Simulation summary

We ran HSE06 on F on O's site next to Y on Hf's site in HfZrO4 (space group Pc) (polar orthorhombic phase, Hf and Zr in alternate (001) planes, charge +1, spin 1/2, on the O site with 2 Hf and 1 Zr at a mean 2.11 Å, about C1 symmetry, nucleus: O with 2 Zr at 2.12 to 2.17 Å, 1 O at 2.35 Å and 1 Y at 2.35 Å, with the most spin) (remark: a lower, rearranged state exists) and found that its ¹⁷O isotropic hyperfine coupling constant is -52.3 MHz, its anisotropic ¹⁷O hyperfine coupling constant b (A∥ = a + 2b) is -97.9 MHz, its ¹⁷O quadrupole coupling constant is -10.7 MHz, its EFG asymmetry parameter η is 0.11, its local spin population from Voronoi analysis is 0.632 electrons and its site-projected net spin of s character (PAW sphere) is 0.011 electrons.
We ran HSE06 on r²SCAN geometries on an O atom (bonded to 4 In; 3.20 Å from the defect) at an O vacancy (charge +2; the missing O was bonded to 4 In; nearest metals In at 2.4 Å, In at 2.4 Å, In at 2.4 Å, In at 2.5 Å and In at 3.1 Å) in amorphous form of In2O3 (remark: such values missed their lab check; a learned potential made the glass) and found that its ¹⁷O quadrupolar coupling constant C_Q is 3.52 MHz.
When Zn-Ge codoped zincblende AlN with 16.7% and 16.7% of the cations replaced, respectively (relaxed lattice parameters and positions (zero stress), one Al32Zn8Ge8N48 SQS, no configurational averaging) is calculated with r2SCAN (remark: not checked against measurements), the lattice constant a is 4.415 angstrom.
When the gas-phase dissociative ionization e⁻ + Co(iPr-amd)2 → Co(iPr-amd) + iPr-amd⁺ (rearranged) + 2 e⁻ (iPr-amd: N,N'-diisopropylacetamidinato) is calculated with ωB97M-V//ωB97X-D3(BJ) (remark: not checked against measurements), the thermochemical reaction threshold ΔE(0 K) is 9.77 eV.